Relaxed structures from a DFT study of interstitial Zn at the As core of the 90° Shockley partial in AlAs (F-43m)

They can include metastable forms and reference structures, such as a clean host or a free molecule. Learned potentials proposed many of the starting structures, and made any amorphous part.

The defect in the dipole's cell (Al288As288Zn, charge +2), relaxed in r2SCAN:
577
Lattice="19.6482 -19.728 0.0167 22.0094 19.728 -0.0284 0 0 16.0645" pbc="T T T"
Al 22.733 -16.027 0.011
As 15.681 -13.553 0.01
Al 18.009 -12.73 0.01
As 10.991 -10.26 0.023
As 17.977 -10.268 0.007
Al 20.298 -9.451 0.005
As 20.336 -6.987 0.006
As 27.194 -7.015 0.001
Al 22.648 -6.16 0
Al 8.613 -6.121 0.017
As 8.518 -3.666 0.017
As 22.782 -3.695 -0.001
As 29.599 -3.705 -0.001
Al 3.818 -2.863 0.008
Al 18.207 -2.868 0
As 18.583 -0.426 -0.006
Al 1.103 0.418 0.012
Al 7.93 0.398 0.038
As 35.477 2.838 0.01
As 21.197 2.877 -0.005
Al 23.521 3.72 -0.007
Al 37.807 3.717 -0.015
Al 16.689 3.75 -0.001
As 30.654 6.125 0.04
As 16.758 6.195 0.007
As 23.637 6.175 -0.001
Al 19.055 6.997 0.001
Al 25.965 6.995 0.005
Al 32.992 6.983 0.004
As 19.073 9.45 0.005
As 26.002 9.456 0.001
Al 14.476 10.191 0.029
Al 21.374 10.281 -0.004
Al 28.329 10.286 0.012
As 21.329 12.742 -0.01
As 28.301 12.748 -0.006
Al 16.748 13.47 -0.005
Al 23.638 13.569 -0.013
As 23.513 16.027 -0.026
As 3.436 -0.417 0.07
Al 30.635 3.649 0.099
As 14.448 12.649 0.058
Al 31.983 -2.938 0.182
Al 13.977 0.611 0.25
As 32.487 -0.571 0.752
Al 11.651 0.6 1.36
As 34.781 -0.595 1.757
As 12.26 -3.574 1.857
As 28.849 -0.429 1.947
Al 24.361 0.441 1.936
As 10.969 2.93 1.921
As 16.978 -16.84 2.013
Al 19.295 -16.012 2.017
As 19.173 -13.556 2.015
As 26.059 -13.53 1.99
Al 14.484 -12.752 2.02
Al 21.485 -12.739 2.013
As 14.476 -10.273 2.014
As 21.448 -10.278 2.011
As 28.317 -10.285 1.997
Al 30.652 -9.678 2.009
Al 23.75 -9.456 2.011
Al 9.831 -9.392 2.035
Al 16.813 -9.444 2.017
As 30.644 -7.15 2.021
As 16.855 -6.975 2.021
As 23.777 -6.994 2.009
As 9.843 -6.902 2.023
Al 19.189 -6.158 2.015
Al 26.073 -6.189 2.007
Al 12.194 -6.057 1.952
Zn 30.646 -4.712 2.009
As 5.031 -3.668 2.025
As 19.328 -3.695 2.019
As 26.166 -3.724 1.999
Al 35.253 -3.001 1.982
Al 21.659 -2.855 2.005
Al 14.701 -2.816 1.985
Al 28.412 -2.841 2.015
As 22.021 -0.407 1.987
Al 17.545 0.407 2.032
Al 39.328 0.44 1.967
As 4.225 2.868 1.998
As 17.77 2.868 2.007
As 24.694 2.884 1.993
Al 34.21 3.603 2.021
Al 6.489 3.746 1.962
Al 20.069 3.705 2.009
Al 27.055 3.695 2.004
Al 13.235 3.783 1.971
As 34.151 6.092 2.004
As 13.299 6.226 2.006
As 20.181 6.163 2.01
As 27.143 6.158 2.01
Al 8.709 6.984 1.957
Al 15.61 6.971 2.016
Al 22.489 7.001 2.009
As 15.623 9.421 2.034
As 22.525 9.462 2.007
As 29.517 9.454 2.021
Al 17.922 10.242 2.016
Al 24.843 10.293 2.008
As 17.878 12.7 2.016
As 24.813 12.756 1.999
Al 20.172 13.546 2.001
Al 27.136 13.597 2.004
As 20.038 16.005 1.985
Al 22.331 16.851 1.982
As 21.989 19.304 1.984
Al 33.025 -6.379 2.136
Al 7.359 -2.792 2.059
As 15.272 -0.422 2.063
Al 4.644 0.421 2.053
Al 29.487 6.973 2.051
As 7.022 -0.343 2.178
As 31.769 2.799 2.158
As 32.939 -3.853 2.304
Al 31.084 0.445 2.491
As 11.795 -0.389 3.675
Al 11.202 -2.761 3.927
As 38.118 -0.423 3.916
Al 27.682 0.445 3.907
Al 35.758 0.437 3.907
Al 9.865 3.771 3.95
As 20.441 -16.852 4.023
Al 22.745 -16.028 4.026
As 15.679 -13.559 4.023
As 22.625 -13.571 4.021
Al 24.923 -12.755 4.017
Al 18.008 -12.736 4.022
As 10.993 -10.269 4.035
As 17.979 -10.275 4.02
As 24.875 -10.298 4.017
Al 20.3 -9.456 4.019
Al 27.174 -9.521 4.022
Al 13.318 -9.394 4.014
As 27.151 -7.07 4.016
As 20.34 -6.994 4.017
As 13.338 -6.907 3.993
Al 22.648 -6.162 4.018
Al 15.697 -6.119 4.026
Al 8.687 -6.003 4.034
As 29.461 -3.902 4.03
As 36.273 -3.778 4.043
As 15.802 -3.654 4.036
As 22.779 -3.701 4.011
As 8.715 -3.489 4.038
Al 3.796 -2.872 4.023
Al 18.181 -2.85 4.023
Al 25.081 -2.863 4.011
As 3.442 -0.421 4.016
As 25.395 -0.415 3.978
Al 1.126 0.424 3.997
Al 14.091 0.387 4.038
Al 20.915 0.426 4.029
As 14.326 2.861 3.965
As 21.211 2.877 4.013
As 28.214 2.853 4.036
As 35.456 2.87 4.011
As 7.563 3.012 3.997
Al 16.623 3.679 4.007
Al 23.534 3.717 4.005
Al 37.805 3.711 3.987
As 16.726 6.141 4.022
As 9.856 6.224 3.961
As 23.651 6.178 4.012
Al 12.156 6.989 4.011
Al 19.028 6.966 4.017
Al 25.978 7.009 4.015
Al 32.994 6.973 4.02
As 12.159 9.445 4.033
As 19.059 9.425 4.02
As 26.025 9.478 4.012
Al 21.362 10.267 4.015
Al 28.356 10.327 4.021
As 21.32 12.728 4.009
As 28.363 12.811 4.007
Al 16.749 13.49 4.033
Al 23.628 13.559 4.005
As 23.498 16.016 3.991
Al 18.886 16.853 3.981
Al 29.453 -6.405 4.097
As 18.58 -0.409 4.08
As 30.65 6.12 4.084
Al 14.484 10.178 4.052
As 14.471 12.623 4.127
Al 30.623 3.646 4.155
Al 31.712 -2.985 4.349
Al 8.045 0.61 4.269
As 31.186 -0.589 4.821
Al 10.367 0.598 5.382
As 28.874 -0.599 5.781
As 34.805 -0.475 5.93
Al 39.308 0.427 5.939
As 10.98 2.933 5.937
As 16.958 -16.85 6.024
Al 19.283 -16.023 6.03
As 19.164 -13.565 6.032
As 26.059 -13.53 6.038
Al 14.518 -12.713 6.032
Al 21.478 -12.748 6.031
As 21.439 -10.287 6.029
As 28.333 -10.287 6.024
As 14.493 -10.246 6.019
Al 23.742 -9.467 6.026
Al 9.832 -9.396 6.042
Al 16.827 -9.436 6.027
As 16.868 -6.975 6.021
As 23.764 -7.008 6.026
As 9.843 -6.906 6.038
Al 19.199 -6.158 6.025
Al 26.066 -6.226 6.043
Al 12.191 -6.057 6.022
As 26.148 -3.77 6.017
As 5.008 -3.7 6.022
As 19.338 -3.701 6.02
As 12.25 -3.571 6.022
Al 21.668 -2.861 6.023
Al 35.135 -2.931 6.042
Al 7.323 -2.809 6.029
As 22.037 -0.416 6.028
Al 24.345 0.451 6.008
As 4.215 2.873 6.024
As 17.747 2.864 6.02
As 24.68 2.893 6.021
Al 6.488 3.746 6.031
Al 13.267 3.714 5.981
Al 20.059 3.693 6.017
Al 27.026 3.718 6.023
As 13.294 6.173 6.005
As 20.175 6.156 6.024
As 27.134 6.175 6.03
As 34.199 6.171 6.027
Al 8.711 6.987 5.983
Al 15.598 6.956 6.033
Al 22.485 6.99 6.019
As 22.521 9.452 6.021
As 29.512 9.47 6.036
Al 17.916 10.23 6.029
Al 24.839 10.279 6.02
As 17.884 12.685 6.032
As 24.803 12.74 6.011
Al 20.17 13.552 6.015
Al 27.124 13.574 6.009
As 20.034 16.015 5.993
Al 22.329 16.858 5.995
As 22.004 19.316 5.972
Al 30.638 -9.53 6.058
As 30.654 -7.079 6.078
Al 32.953 -6.306 6.132
Al 28.421 -2.99 6.09
Al 14.662 -2.794 6.063
As 6.749 -0.41 6.101
Al 4.476 0.411 6.062
Al 17.376 0.417 6.073
Al 34.281 3.713 6.054
Al 29.475 6.995 6.068
As 15.616 9.408 6.061
As 32.919 -3.867 6.223
As 14.994 -0.348 6.186
As 31.946 2.848 6.178
Al 32.61 0.484 6.511
As 10.221 -0.406 7.681
Al 10.838 -2.785 7.936
Al 27.924 0.437 7.937
Al 35.97 0.408 7.893
As 20.432 -16.855 8.04
Al 22.733 -16.027 8.044
As 15.68 -13.553 8.042
As 22.629 -13.564 8.039
Al 18.009 -12.731 8.043
Al 24.918 -12.71 8.033
As 17.976 -10.268 8.039
As 24.891 -10.256 8.033
Al 20.298 -9.451 8.038
Al 27.198 -9.471 8.032
Al 13.326 -9.421 8.032
As 13.368 -6.95 8.008
As 20.336 -6.987 8.038
As 27.224 -7.011 8.039
Al 22.65 -6.162 8.038
Al 8.613 -6.122 8.049
Al 15.717 -6.145 8.032
As 36.281 -3.798 8.021
As 8.518 -3.667 8.049
As 15.852 -3.689 8.028
As 22.791 -3.697 8.03
Al 3.816 -2.863 8.04
Al 18.208 -2.868 8.033
Al 25.105 -2.86 8.03
As 18.584 -0.426 8.027
As 25.556 -0.417 7.954
As 38.265 -0.433 7.974
Al 1.102 0.418 8.045
Al 20.897 0.427 8.016
As 35.474 2.837 8.042
As 7.626 2.874 8.011
As 21.198 2.877 8.028
As 28.244 2.868 8.006
As 14.406 3.012 8.016
Al 23.522 3.719 8.027
Al 37.805 3.716 8.018
Al 9.882 3.755 7.952
Al 16.689 3.751 8.032
As 9.853 6.203 7.984
As 16.758 6.195 8.042
As 23.637 6.175 8.032
Al 12.159 6.965 8.013
Al 19.053 6.999 8.034
Al 25.965 6.994 8.04
Al 32.991 6.984 8.038
As 12.158 9.411 8.026
As 19.071 9.452 8.04
As 26.002 9.455 8.034
Al 21.372 10.283 8.029
Al 28.329 10.285 8.045
As 21.328 12.742 8.024
As 28.301 12.748 8.026
Al 16.729 13.481 8.032
Al 23.637 13.569 8.02
As 23.511 16.027 8.004
Al 18.891 16.833 8.008
As 10.991 -10.26 8.055
Al 29.525 -6.228 8.07
As 29.619 -3.757 8.059
As 3.436 -0.417 8.102
Al 7.93 0.398 8.07
Al 30.635 3.649 8.137
As 30.653 6.125 8.073
Al 14.46 10.203 8.065
As 14.437 12.655 8.117
Al 31.93 -3.001 8.282
Al 13.977 0.611 8.282
As 32.484 -0.601 8.786
Al 11.652 0.6 9.391
As 34.784 -0.612 9.788
As 12.26 -3.574 9.89
As 16.977 -16.84 10.045
Al 19.294 -16.013 10.049
As 19.173 -13.557 10.047
As 26.062 -13.531 10.023
Al 21.484 -12.739 10.046
As 14.476 -10.274 10.046
As 21.448 -10.279 10.043
As 28.335 -10.286 10.03
Al 23.751 -9.455 10.043
Al 30.647 -9.541 10.041
Al 16.813 -9.444 10.049
As 30.648 -7.101 10.046
As 23.783 -6.995 10.041
Al 19.189 -6.159 10.047
Al 26.084 -6.189 10.039
Al 12.194 -6.057 9.985
As 26.196 -3.725 10.034
Al 35.159 -3.042 10.045
Al 21.665 -2.857 10.036
Al 28.492 -2.923 10.048
Al 14.701 -2.816 10.018
As 28.854 -0.47 9.982
As 22.024 -0.408 10.02
Al 24.366 0.435 9.971
Al 39.326 0.438 10
As 4.224 2.867 10.03
As 10.969 2.928 9.952
As 17.77 2.868 10.04
As 24.695 2.88 10.025
Al 6.488 3.747 9.994
Al 20.069 3.705 10.041
Al 27.057 3.689 10.038
Al 13.235 3.785 10.003
As 34.151 6.09 10.036
As 13.298 6.224 10.038
As 20.181 6.164 10.042
As 27.143 6.154 10.043
Al 8.71 6.995 9.989
Al 15.605 6.978 10.048
Al 22.488 7.001 10.041
As 22.525 9.462 10.039
Al 17.913 10.248 10.047
Al 24.842 10.293 10.04
As 17.873 12.704 10.047
As 24.813 12.756 10.031
Al 20.165 13.547 10.033
Al 27.135 13.596 10.036
As 20.04 16.006 10.015
Al 22.33 16.851 10.012
As 21.988 19.304 10.016
Al 14.482 -12.753 10.052
Al 9.831 -9.392 10.067
As 16.855 -6.976 10.053
As 9.843 -6.902 10.055
As 5.031 -3.669 10.056
As 19.331 -3.696 10.05
Al 7.359 -2.792 10.09
As 15.273 -0.422 10.095
Al 4.644 0.421 10.085
Al 17.546 0.408 10.065
Al 34.204 3.6 10.054
Al 29.487 6.972 10.084
As 15.616 9.426 10.067
As 29.517 9.454 10.054
Al 32.936 -6.312 10.16
As 7.022 -0.344 10.21
As 31.767 2.793 10.19
As 32.899 -3.874 10.305
Al 31.081 0.432 10.509
As 11.795 -0.389 11.707
As 38.117 -0.422 11.949
Al 27.696 0.425 11.932
Al 35.75 0.431 11.919
Al 24.924 -12.753 12.045
As 24.879 -10.297 12.047
Al 27.178 -9.51 12.035
Al 13.318 -9.395 12.046
As 27.179 -7.064 12.043
As 20.339 -6.995 12.049
As 13.338 -6.907 12.025
Al 29.487 -6.353 12.038
Al 22.648 -6.164 12.044
As 29.508 -3.93 12.027
As 22.782 -3.704 12.043
Al 25.089 -2.872 12.029
Al 11.202 -2.761 11.959
As 3.442 -0.421 12.048
As 25.402 -0.421 12.012
Al 1.126 0.423 12.028
As 14.326 2.861 11.996
As 21.211 2.876 12.044
As 35.455 2.867 12.041
As 7.563 3.01 12.029
Al 16.623 3.681 12.039
Al 23.535 3.716 12.036
Al 37.802 3.71 12.018
Al 9.865 3.772 11.981
As 9.857 6.222 11.991
As 23.651 6.177 12.043
Al 12.154 6.999 12.038
Al 19.027 6.968 12.048
Al 25.978 7.008 12.046
As 12.153 9.443 12.045
As 19.058 9.426 12.049
As 26.025 9.478 12.044
Al 21.36 10.268 12.046
As 21.319 12.728 12.039
As 28.363 12.811 12.039
Al 23.627 13.559 12.036
As 23.499 16.016 12.022
Al 18.891 16.855 12.012
As 20.441 -16.852 12.055
Al 22.745 -16.028 12.058
As 15.679 -13.561 12.055
As 22.627 -13.571 12.053
Al 18.007 -12.737 12.054
As 10.993 -10.27 12.067
As 17.978 -10.276 12.052
Al 20.299 -9.457 12.05
Al 15.697 -6.12 12.058
Al 8.687 -6.004 12.066
As 36.291 -3.775 12.071
As 15.803 -3.654 12.067
As 8.715 -3.489 12.07
Al 3.797 -2.872 12.055
Al 18.182 -2.851 12.054
As 18.58 -0.41 12.112
Al 14.091 0.387 12.07
Al 20.916 0.425 12.059
As 28.215 2.842 12.069
As 16.725 6.142 12.053
As 30.649 6.118 12.116
Al 32.994 6.971 12.051
Al 14.467 10.195 12.079
Al 28.356 10.327 12.053
As 14.456 12.637 12.122
Al 16.732 13.496 12.062
Al 30.621 3.642 12.182
Al 31.71 -3.03 12.294
Al 8.045 0.609 12.302
As 31.196 -0.62 12.835
Al 10.367 0.598 13.414
As 28.887 -0.609 13.822
Al 28.406 -3.009 13.945
As 28.333 -10.287 14.044
Al 26.062 -6.227 14.039
Al 35.142 -2.931 14.049
As 34.811 -0.473 13.959
Al 39.308 0.427 13.965
Al 24.345 0.45 14.033
As 10.98 2.933 13.968
Al 13.267 3.714 14.013
Al 20.059 3.693 14.048
Al 27.027 3.717 14.048
As 13.294 6.172 14.031
Al 8.712 6.987 14.008
As 24.803 12.74 14.043
Al 20.17 13.551 14.045
Al 27.124 13.574 14.041
As 20.044 16.014 14.022
Al 22.336 16.859 14.028
As 22.005 19.316 14.004
As 16.958 -16.85 14.056
Al 19.283 -16.023 14.062
As 19.164 -13.565 14.064
As 26.059 -13.53 14.069
Al 14.517 -12.714 14.063
Al 21.478 -12.749 14.062
As 21.438 -10.287 14.061
As 14.492 -10.247 14.051
Al 23.741 -9.468 14.05
Al 30.639 -9.532 14.062
Al 9.832 -9.396 14.074
Al 16.827 -9.436 14.059
As 30.66 -7.081 14.055
As 16.867 -6.975 14.053
As 23.762 -7.01 14.056
As 9.843 -6.906 14.07
Al 32.957 -6.306 14.133
Al 19.199 -6.159 14.056
Al 12.191 -6.057 14.054
As 26.135 -3.772 14.059
As 5.008 -3.7 14.055
As 19.337 -3.701 14.052
As 12.25 -3.571 14.054
Al 21.667 -2.861 14.05
Al 7.324 -2.809 14.061
Al 14.662 -2.794 14.094
As 6.749 -0.41 14.134
As 22.037 -0.416 14.06
Al 4.476 0.411 14.094
Al 17.376 0.416 14.105
As 4.215 2.873 14.056
As 17.747 2.864 14.052
As 24.68 2.892 14.052
Al 6.488 3.746 14.062
Al 34.282 3.711 14.083
As 20.175 6.155 14.054
As 27.134 6.175 14.061
As 34.199 6.17 14.059
Al 15.597 6.957 14.062
Al 22.485 6.99 14.05
Al 29.475 6.995 14.098
As 15.615 9.41 14.081
As 22.521 9.452 14.052
As 29.512 9.469 14.068
Al 17.917 10.228 14.059
Al 24.839 10.28 14.051
As 17.885 12.682 14.054
As 32.923 -3.864 14.218
As 14.993 -0.348 14.218
As 31.946 2.847 14.207
Al 32.606 0.481 14.506
As 10.222 -0.405 15.713
Al 27.92 0.447 15.945
Al 35.977 0.412 15.913
Al 27.195 -9.483 16.044
As 13.368 -6.95 16.041
Al 29.488 -6.285 16.002
As 36.293 -3.807 16.026
Al 10.838 -2.785 15.968
As 25.554 -0.411 15.985
As 38.269 -0.433 16.006
Al 20.895 0.427 16.046
As 7.627 2.875 16.042
As 28.243 2.874 16.037
As 14.405 3.012 16.048
Al 9.882 3.755 15.983
As 9.853 6.205 16.014
Al 12.162 6.954 16.04
As 12.167 9.412 16.037
Al 18.908 16.835 16.034
As 20.432 -16.854 16.072
As 22.628 -13.564 16.071
Al 24.917 -12.712 16.061
As 24.888 -10.257 16.064
Al 13.327 -9.421 16.064
Al 15.717 -6.145 16.064
As 15.851 -3.689 16.059
Al 25.088 -2.847 16.051
